Calculated properties

LaMn2SiN [Cmcm], Fe substituting for Mn, 1 in 12
functional: HSE06
remark: not the ground state; doubtful: it includes the strain energy of another functional's geometry
substitutional energy: 0.00 eV

zirconium trisulphide, isolated sheet
functional: rev-vdW-DF2
ionization energy: 6.04 eV

Hf₃MnRu₂ [P4/mmm]
functional: vdW-DF2
mean density of states in a window of roughly ±0.4 eV centred on EF: 0.604 states/eV per atom
maximum atom-resolved spin moment: 0.001 Bohr magnetons

(010) La₂NiPtO₆ surface [P2₁/c], 5.7 Å slab
functional: r2SCAN+rVV10
remark: doubtful: it includes the strain energy of another functional's geometry
surface formation energy: 1.59 J m⁻²

Pb₄SnS₅ [I4/m]
functional: PBEsol
remark: without LO-TO splitting
highest phonon wavenumber at q = 0 (without LO–TO splitting): 207 cm⁻¹

(110) VWGeSi₃ surface [P4mm], 11.3 Å slab
functional: MACE-MPA-0 (machine-learned potential)
surface formation energy: 1.64 J m⁻²

(010) Sc₇Co₂Se₂ surface [Imm2], 6.9 Å slab
functional: LDA
WF: 4.03 eV

Mo₅Al [C2/m]
functional: HSE06
mean density of states in a window of roughly ±0.4 eV centred on EF: 0.441 states/eV per atom
Voigt–Reuss–Hill shear modulus: 120.1 GPa
polycrystalline Young's modulus (Hill): 309.6 GPa
Hill-averaged Poisson ratio: 0.289
polycrystalline longitudinal elastic wave velocity vl: 6.643 km/s
polycrystalline transverse sound velocity: 3.617 km/s

(101̄0) MnPdS₂ surface [R3̄m], 3.6 Å slab
functional: PBEsol
WF: 5.16 eV

silver zinc phosphate [I4̄]
functional: PBEsol
CBM effective mass: 0.41 m₀

Rh₇Co [Fm3̄m], Fe-for-Co substitution, 1-in-4 replacement
functional: r²SCAN
remark: not the ground state
unit-cell parameter a: 7.567 Å
average distance from the dopant site to its 12 nearest neighbors: 2.683 Å
relative change in volume per atom: 0.238 %

NaCuCd4In2S8 [Amm2]
functional: WC
mean atomic volume: 24.0 Å^3/atom

tellurium [P3₁21], substitutional Cu, 1-in-27 replacement
functional: OFR2
remark: doubtful: it includes the strain energy of another functional's geometry
substitutional energy: 0.83 eV

(001) ZrMoGe surface [Pnma], 8.3 Å slab
functional: vdW-DF2
calculated band-gap energy: 0.00 eV

NpS [Fm-3m]
functional: LDA+U
mean density of states in a window of roughly ±0.4 eV centred on EF: 1.217 states/eV per atom
electron spin polarization in an energy window around EF: 72.14 %
maximum atom-resolved spin moment: 3.665 Bohr magnetons
experimental value: ordered moment = 0.9 μB (for Np, 4.2 K)

(0001) Ni₂Sn₃ surface [P6₃/mmc], 6.2 Å slab
functional: r²SCAN
mean density of states in a window of roughly ±0.2 eV centred on EF: 0.538 states/eV per atom

BaCdOS [P63mc], (11-20) surface, 6.3 Å film
functional: r2SCAN+D3(BJ)
remark: doubtful: it includes the strain energy of another functional's geometry
surface formation energy: 0.72 J m⁻²

Ag2ZnSiS4 [Pmn21], B substituting for Si, 1 in 4
functional: r²SCAN
substitutional energy: 1.78 eV

CaSb₃ [C2/m], neutral Ca vacancy, periodic cell with 32 atoms
functional: PBEsol
mean density of states in a window of roughly ±0.4 eV centred on EF: 0.330 states/eV per atom

Hf3Ta3ZrV2 [R3]
functional: PBEsol
density: 12.81 g/cc
mean nearest-neighbor separation: 2.731 Å
unit-cell parameter a: 8.078 Å
unit-cell edge length c: 8.748 Å
average distance from Zr to its 11 nearest neighbors: 3.065 Å
average distance from V to its 11 nearest neighbors: 2.923 Å

In3Ga4P4As3 [R3m], neutral In-on-As antisite (next to 1 Ga and 3 In), 42-atom cell, from the pure elements
functional: PBEsol
remark: doubtful: it relaxed to a cell whose proportions differ from the given one's by over 8%
formation energy: 2.04 eV

Pb2GeBr6 [P-31m], sheet, 1 layer
functional: r2SCAN+rVV10
energy of cleavage: 0.18 J m⁻²

scandium monotelluride [P4/nmm], neutral Te on the Sc site, 32-atom cell, Sc-rich growth conditions
functional: r²SCAN
formation energy: 3.95 eV

ilmenite nickel titanium trioxide, Cu-for-Ni substitution, doped with 12.5% copper
functional: HSE06
remark: not the ground state; doubtful
total spin magnetic moment of the cell: 15 Bohr magnetons